[phonons alone in PBEsol, with the spins held in order, at 300 K] o-BFe₃: phonon-limited mean free path of electrons at 300 K = 2.2 nm, phonon-limited resistivity at 300 K = 97.70 μΩ cm
[r²SCAN] Y3Rh3Ga8 (space group Immm), (010) surface: surface energy = 1.42 J/m²
[Boltzmann equation in r2SCAN+rVV10] monoclinic AgGaTe₃Zn (space group Cm): share of the lattice thermal conductivity that is tunnelling between modes at 300 K by the Boltzmann equation in r2SCAN = 2.15 %, ratio of the best direction's lattice thermal conductivity to the worst's at 300 K by the Boltzmann equation in r2SCAN = 1.36, lattice thermal conductivity in its worst direction at 300 K by the Boltzmann equation in r2SCAN = 2.55 W/(m K), mean width of the phonons, as a share of their frequency, at 300 K by the Boltzmann equation in r2SCAN = 2.18 %, mean lattice thermal conductivity in r2SCAN with dispersion forces at 300 K = 2.94 W/(m K)
[r2SCAN+rVV10] GaP(311) surface (remark: may be polar): surface energy = 1.29 J/m² [measured: GaP (zinc-blende, F-43m): surface energy = 1.9 J/m² ((110) face)]
[r²SCAN] tetragonal Ag₂GeHgSe₄(103) surface (space group I4̄): surface energy = 0.31 J/m²
[r²SCAN] rhombohedral BiPb₄ (space group R3̄m): formation energy = 0.05 eV per atom
[DD-r2SCANH] α-PbO2-type H₂Mg: excess of the least direct gap over the band gap by DD-r2SCANH = 0.12 eV
[HSE06+D3] rhombohedral S₂W (space group R3m) (remark: with a line 73% as strong at 376 cm⁻¹): frequency of the strongest Raman line in HSE06 = 450 cm⁻¹